First-principles data

Task: estimate the DFT (PBEsol) result for monoclinic Rb2AuCuSe2 [#12].
Answer: harmonic average of the effective mass of holes over crystal directions 0.381 mₑ, modulus of rigidity (Hill average) 6.87 GPa, Hill-averaged Young's modulus 18.11 GPa, ν_VRH 0.318 and longitudinal wave velocity of the polycrystalline aggregate 2.297 km s⁻¹

Task: estimate the r2SCAN+rVV10 result for monoclinic Ba4FeCoO6 [#12] (remark: doubtful).
Answer: harmonic average of the effective mass of holes over crystal directions 0.685 mₑ

Q: What does DFT (PBEsol) give for CaAl2B2O7 [R32] (remark: doubtful)?
A: The harmonic average of the effective mass of holes over crystal directions is 4.295 mₑ.

Q: What does r2SCAN meta-GGA give for orthorhombic NaGaSeTe [#24]?
A: The harmonic average of the effective mass of holes over crystal directions is 0.464 mₑ, the modulus of rigidity (Hill average) is 9.34 GPa, the Hill-averaged Young's modulus is 25.02 GPa, the ν_VRH is 0.340 and the longitudinal wave velocity of the polycrystalline aggregate is 3.035 km s⁻¹.

Task: estimate the rVV10 result for monoclinic YSc3Ga2N6 [#10].
Answer: harmonic average of the effective mass of holes over crystal directions 0.279 mₑ

Task: estimate the r2SCAN meta-GGA result for monoclinic MgZn5SSe5 [#8].
Answer: harmonic average of the effective mass of holes over crystal directions 0.454 mₑ

Task: estimate the r2SCAN meta-GGA result for orthorhombic ordered Mg0.25Hg0.5Zn0.25Te [#25].
Answer: harmonic average of the effective mass of holes over crystal directions 0.160 mₑ

Task: estimate the r2SCAN+D3(BJ) result for orthorhombic Sc2OS2 [#36].
Answer: harmonic average of the effective mass of holes over crystal directions 0.999 mₑ

Task: estimate the HSE06 hybrid DFT result for CsNO2 [C2] (remark: doubtful).
Answer: harmonic average of the effective mass of holes over crystal directions 4.761 mₑ

Task: estimate the DFT (PBEsol) result for trigonal Cd5PbS4Se2 [#156].
Answer: harmonic average of the effective mass of holes over crystal directions 0.359 mₑ

Task: estimate the N12 result for CuTlI4 [I-4] (remark: doubtful: it relaxed to a cell whose proportions differ from the given one's by over 8%).
Answer: harmonic average of the effective mass of holes over crystal directions 1.204 mₑ

Q: What does r2SCAN meta-GGA give for hexagonal RbCuSe [#194]?
A: The harmonic average of the effective mass of holes over crystal directions is 0.211 mₑ.

Task: estimate the r2SCAN meta-GGA result for trigonal BaInBi [#156].
Answer: harmonic average of the effective mass of holes over crystal directions 0.213 mₑ

Task: estimate the DFT (PBEsol) result for orthorhombic BaScAgSe3 [#63].
Answer: harmonic average of the effective mass of holes over crystal directions 0.364 mₑ, modulus of rigidity (Hill average) 28.46 GPa, Hill-averaged Young's modulus 72.43 GPa, ν_VRH 0.273 and longitudinal wave velocity of the polycrystalline aggregate 3.902 km s⁻¹

Task: estimate the WC result for KNaZnTe2 [I-4m2].
Answer: harmonic average of the effective mass of holes over crystal directions 0.524 mₑ, modulus of rigidity (Hill average) 6.46 GPa, Hill-averaged Young's modulus 17.42 GPa, stiffness matrix element C11 39.91 GPa and stiffness matrix element C12 9.85 GPa

Task: estimate the DFT (PBEsol) result for tetragonal Cs2SI4Br2 [#139] (remark: doubtful: the gap is so narrow that the bands may be inverted).
Answer: harmonic average of the effective mass of holes over crystal directions 0.613 mₑ

Task: estimate the r2SCAN meta-GGA result for tetragonal CdPb4Te5 [#139] (remark: doubtful).
Answer: harmonic average of the effective mass of holes over crystal directions 0.170 mₑ

Task: estimate the WC result for rhombohedral CsLuSTe [#160].
Answer: harmonic average of the effective mass of holes over crystal directions 0.337 mₑ

Task: estimate the MS1 result for orthorhombic RuSbAs [#31] (remark: doubtful).
Answer: harmonic average of the effective mass of holes over crystal directions 0.425 mₑ

Q: What does DFT (PBEsol) give for RbMgAuTe2 [Cmme] (remark: doubtful)?
A: The harmonic average of the effective mass of holes over crystal directions is 0.570 mₑ.

Task: estimate the r2SCAN meta-GGA result for rhombohedral ordered In0.5Al2.5N2P [#146].
Answer: harmonic average of the effective mass of holes over crystal directions 0.776 mₑ

Q: What does rVV10 give for InIBr2 [Cm] (remark: doubtful)?
A: The harmonic average of the effective mass of holes over crystal directions is 1.602 mₑ.

Q: What does AM05 give for trigonal Ca3S2Se [#164]?
A: The harmonic average of the effective mass of holes over crystal directions is 0.478 mₑ.

Q: What does DFT (PBEsol) give for Ca2MgO3 [P-3m1]?
A: The harmonic average of the effective mass of holes over crystal directions is 0.891 mₑ, the modulus of rigidity (Hill average) is 80.79 GPa, the Hill-averaged Young's modulus is 199.5 GPa, the stiffness matrix element C11 is 225.4 GPa and the stiffness matrix element C12 is 78.97 GPa.